Simulation summary

Q: What does OFR2 give for HfTi3 in P4/mmm?
A: The energy of formation is 0.09 eV/atom.